Simulation summary

Formula; Space group; Theory; Result
AlAu5Pd6; #65; DFT-r2SCAN; "electrons per atom (filled shells, Pd 4d) 9.4; band centre from the Fermi level (filled shells, Pd 4d) -2.38 eV; electrons per atom (filled shells, Au 5d) 9.7; band centre from the Fermi level (filled shells, Au 5d) -3.94 eV; electrons per atom (filled shells, Al 3p) 2.0; band centre from the Fermi level (filled shells, Al 3p) -4.04 eV"
GaCoTlF6; #5; r²SCAN+U; "electrons per atom (filled shells, Ga 4s) 0.4; band centre from the valence band top (filled shells, Ga 4s) -6.97 eV; electrons per atom (filled shells, Ga 4p) 0.6; band centre from the valence band top (filled shells, Ga 4p) -5.04 eV; electrons per atom (filled shells, F 2p) 5.6; band centre from the valence band top (filled shells, F 2p) -3.84 eV"
Tl4PoCl2; I-42d; r²SCAN+rVV10; "electrons per atom (filled shells, Tl 6s) 1.8; band centre from the valence band top (filled shells, Tl 6s) -4.93 eV; electrons per atom (filled shells, Tl 6p) 1.0; electrons per atom (filled shells, Po 6p) 4.3; band centre from the valence band top (filled shells, Po 6p) -1.47 eV; electrons per atom (filled shells, Cl 3p) 5.4"
La5FePb3; P63/mcm; DFT-r2SCAN; "electrons per atom (filled shells, Pb 6s) 1.5; band centre from the Fermi level (filled shells, Pb 6s) -8.24 eV; electrons per atom (filled shells, Pb 6p) 2.9; band centre from the Fermi level (filled shells, Pb 6p) -1.43 eV"
Ac4TiO4Se4; C2/m; DFT-r2SCAN; "electrons per atom (filled shells, O 2p) 4.6; band centre from the valence band top (filled shells, O 2p) -3.04 eV; electrons per atom (filled shells, Se 4p) 4.6; band centre from the valence band top (filled shells, Se 4p) -1.37 eV"
C8H7IO; Cc; r²SCAN+rVV10; "electrons per atom (filled shells, C 2p) 2.8; band centre from the valence band top (filled shells, C 2p) -4.65 eV; electrons per atom (filled shells, H 1s) 0.7; band centre from the valence band top (filled shells, H 1s) -5.26 eV; electrons per atom (filled shells, O 2p) 4.6; band centre from the valence band top (filled shells, O 2p) -3.25 eV"
ZrSc3Rb3Se8; #166; r²SCAN+rVV10; "electrons per atom (filled shells, Rb 4p) 6.0; band centre from the valence band top (filled shells, Rb 4p) -11.01 eV; electrons per atom (filled shells, Sc 3d) 1.6; electrons per atom (filled shells, Zr 4d) 2.6; electrons per atom (filled shells, Se 4p) 4.9; band centre from the valence band top (filled shells, Se 4p) -2.08 eV"
CoThGe; #63; DFT-r2SCAN; "electrons per atom (filled shells, Th 6d) 2.8; band centre from the Fermi level (filled shells, Th 6d) -2.49 eV; electrons per atom (filled shells, Th 5f) 0.5; band centre from the Fermi level (filled shells, Th 5f) -1.45 eV; electrons per atom (filled shells, Co 3d) 7.9; band centre from the Fermi level (filled shells, Co 3d) -1.66 eV"
Ag2RbPSeS3; #8; DFT-r2SCAN; "electrons per atom (filled shells, Rb 4p) 6.0; band centre from the valence band top (filled shells, Rb 4p) -10.74 eV; electrons per atom (filled shells, Ag 4d) 9.9; band centre from the valence band top (filled shells, Ag 4d) -3.54 eV; electrons per atom (filled shells, P 3p) 2.8; electrons per atom (filled shells, Se 4p) 4.7"
Pt2Pd7CaSr2; #166; DFT-r2SCAN; "electrons per atom (filled shells, Pd 4d) 9.4; band centre from the Fermi level (filled shells, Pd 4d) -2.65 eV; electrons per atom (filled shells, Pt 5d) 9.2; band centre from the Fermi level (filled shells, Pt 5d) -2.54 eV"
Al3Pd2Gd; #191; DFT-r2SCAN; "electrons per atom (filled shells, Al 3p) 2.3; band centre from the Fermi level (filled shells, Al 3p) -3.27 eV"
Sn2Ni9Mo; #123; DFT-r2SCAN; "electrons per atom (filled shells, Sn 5p) 3.0; band centre from the Fermi level (filled shells, Sn 5p) -4.78 eV"
C14H18CuN4O14; #2; r²SCAN+rVV10; "electrons per atom (filled shells, C 2p) 2.6; band centre from the valence band top (filled shells, C 2p) -5.75 eV; electrons per atom (filled shells, O 2p) 4.6; band centre from the valence band top (filled shells, O 2p) -4.28 eV"
TaFr2Po3O12; #166; DFT-r2SCAN; "electrons per atom (filled shells, Ta 5d) 2.3; band centre from the Fermi level (filled shells, Ta 5d) -4.33 eV; electrons per atom (filled shells, Po 6p) 1.3; band centre from the Fermi level (filled shells, Po 6p) -5.79 eV; electrons per atom (filled shells, O 2p) 4.9; band centre from the Fermi level (filled shells, O 2p) -2.96 eV"
GaCuPt6; #123; DFT-r2SCAN; "electrons per atom (filled shells, Pt 5d) 9.0; band centre from the Fermi level (filled shells, Pt 5d) -3.47 eV; electrons per atom (filled shells, Cu 3d) 9.7; band centre from the Fermi level (filled shells, Cu 3d) -2.31 eV; electrons per atom (filled shells, Ga 4s) 1.2; band centre from the Fermi level (filled shells, Ga 4s) -7.48 eV"
Sr2MgSn; Fm-3m; DFT-r2SCAN; "electrons per atom (filled shells, Sn 5s) 1.7; band centre from the Fermi level (filled shells, Sn 5s) -7.30 eV; electrons per atom (filled shells, Sn 5p) 4.2; band centre from the Fermi level (filled shells, Sn 5p) -1.86 eV"
Cu2Tl2KF7; #139; r²SCAN+U; "electrons per atom (filled shells, K 3p) 6.0; band centre from the valence band top (filled shells, K 3p) -11.44 eV; electrons per atom (filled shells, Tl 6s) 1.8; band centre from the valence band top (filled shells, Tl 6s) -2.71 eV; electrons per atom (filled shells, Tl 6p) 0.5; band centre from the valence band top (filled shells, Tl 6p) -3.55 eV"
Al3IrY3Ge2; #189; DFT-r2SCAN; "electrons per atom (filled shells, Ge 4s) 1.3; band centre from the Fermi level (filled shells, Ge 4s) -9.26 eV; electrons per atom (filled shells, Ge 4p) 3.1; band centre from the Fermi level (filled shells, Ge 4p) -3.09 eV"
Sn2Pd8Mn; #71; DFT-r2SCAN; "electrons per atom (filled shells, Sn 5p) 2.5; band centre from the Fermi level (filled shells, Sn 5p) -3.90 eV"
AcPbO2Br; #107; r²SCAN+rVV10; "electrons per atom (filled shells, Ac 5f) 0.5; band centre from the valence band top (filled shells, Ac 5f) -2.05 eV; electrons per atom (filled shells, O 2p) 4.8; band centre from the valence band top (filled shells, O 2p) -1.59 eV; electrons per atom (filled shells, Br 4p) 5.3; band centre from the valence band top (filled shells, Br 4p) -2.24 eV"
Au4Sb; #87; DFT-r2SCAN; "electrons per atom (filled shells, Au 5d) 9.7; band centre from the Fermi level (filled shells, Au 5d) -4.50 eV; electrons per atom (filled shells, Sb 5s) 1.9; band centre from the Fermi level (filled shells, Sb 5s) -9.31 eV; electrons per atom (filled shells, Sb 5p) 3.4; band centre from the Fermi level (filled shells, Sb 5p) -4.40 eV"
RuBaGe2; #11; DFT-r2SCAN; "electrons per atom (filled shells, Ba 5p) 5.9; band centre from the Fermi level (filled shells, Ba 5p) -13.18 eV; electrons per atom (filled shells, Ru 4d) 7.6; band centre from the Fermi level (filled shells, Ru 4d) -2.12 eV; electrons per atom (filled shells, Ge 4s) 1.5; band centre from the Fermi level (filled shells, Ge 4s) -8.41 eV"
Ba3Si3ON5Cl; #9; DFT-r2SCAN; "electrons per atom (filled shells, N 2p) 4.6; band centre from the valence band top (filled shells, N 2p) -2.79 eV; electrons per atom (filled shells, Cl 3p) 5.7; band centre from the valence band top (filled shells, Cl 3p) -3.93 eV"
K8(H6TeO6)(P8O24)·2H2O; #2; DFT-r2SCAN; "electrons per atom (filled shells, K 3p) 6.0; band centre from the valence band top (filled shells, K 3p) -10.51 eV; electrons per atom (filled shells, H 1s) 0.3; band centre from the valence band top (filled shells, H 1s) -6.10 eV; electrons per atom (filled shells, P 3p) 1.2; band centre from the valence band top (filled shells, P 3p) -5.20 eV"